First-principles data

monoclinic YP$_5$ (yttrium pentaphosphide) (space group P2$_1$/m) / r2SCAN / pressure shift rate of the highest-frequency vibrational mode 4.8 cm-1/GPa / Grüneisen parameter of the highest-frequency mode 0.64 / lowest mode Grüneisen parameter γ$_i$, excluding modes below 50 cm-1 0.1 / bulk modulus 67 GPa
rhombohedral ScInB$_2$O$_6$ (space group R$\bar{3}$) / r2SCAN / pressure shift rate of the highest-frequency vibrational mode 4.9 cm-1/GPa / Grüneisen parameter of the highest-frequency mode 0.67 / lowest mode Grüneisen parameter γ$_i$, excluding modes below 50 cm-1 -0.51 / bulk modulus 168 GPa
CeB2C (space group R-3m) / r2SCAN / pressure shift rate of the highest-frequency vibrational mode 6.4 cm-1/GPa / Grüneisen parameter of the highest-frequency mode 0.73 / lowest mode Grüneisen parameter γ$_i$, excluding modes below 50 cm-1 -0.23 / bulk modulus 154 GPa
tetragonal RuNb / r2SCAN / pressure shift rate of the highest-frequency vibrational mode 2.1 cm-1/GPa / Grüneisen parameter of the highest-frequency mode 3.40 / lowest mode Grüneisen parameter γ$_i$, excluding modes below 50 cm-1 3.4 / bulk modulus 248 GPa
tetragonal intermetallic YGa$_6$ (space group P4/nbm) / r2SCAN / pressure shift rate of the highest-frequency vibrational mode 3.2 cm-1/GPa / Grüneisen parameter of the highest-frequency mode 0.84 / lowest mode Grüneisen parameter γ$_i$, excluding modes below 50 cm-1 0.8 / bulk modulus 69 GPa
HgCd2Se2S (space group Cmc21) / r²SCAN+rVV10 / pressure shift rate of the highest-frequency vibrational mode 7.8 cm-1/GPa / Grüneisen parameter of the highest-frequency mode 1.59 / lowest mode Grüneisen parameter γ$_i$, excluding modes below 50 cm-1 -1.4 / bulk modulus 56 GPa
AlB2-type yttrium diboride / r2SCAN / pressure shift rate of the highest-frequency vibrational mode 6.4 cm-1/GPa / Grüneisen parameter of the highest-frequency mode 1.79 / lowest mode Grüneisen parameter γ$_i$, excluding modes below 50 cm-1 1.01 / bulk modulus 167 GPa
B1 dysprosium arsenide / r2SCAN / pressure shift rate of the highest-frequency vibrational mode 4.2 cm-1/GPa / Grüneisen parameter of the highest-frequency mode 2.20 / lowest mode Grüneisen parameter γ$_i$, excluding modes below 50 cm-1 2.2 / bulk modulus 84 GPa